Computed values

With PBE0-D3(BJ) on r²SCAN+rVV10 geometries, we obtain for one triplet O2 molecule in amorphous CaMgSi2O6 (at one cell's lowest site, centred 2.45 Å from the nearest atom of the undisturbed glass, closest contact O to O 2.63 Å) (remark: not checked against measurements; a learned potential made the glass; the search can miss sites where the gas takes an electron or reacts) an incorporation energy relative to the isolated gas species (negative if bound) of 0.15 eV. Calculations on one H2O molecule in SnO2 with an amorphous structure (most stable site in a single supercell, center 1.91 Å from the nearest unperturbed host atom, shortest guest–host distance d(H–O) = 1.34 Å) with r²SCAN+rVV10 (remark: not checked against measurements; a learned potential made the glass; for the intact gas, which may also react with the glass) yield an incorporation energy relative to the isolated gas species (negative if bound) of -0.86 eV and a zero-point correction to the dissolution energy of 0.10 eV.